Calculated properties

Formula; Symmetry; Functional; Calculated smallest direct gap [eV]
rhombohedral AlLiO2; R-3m; GW (G0W0@PBE); 6.052
WSe3; P4/ncc; rev-vdW-DF2; 0.502